Crystal, Space group, Functional, Calculated band-gap energy [eV]
Mg2HfGeSe6, No. 146, vdW-DF-cx, 0.00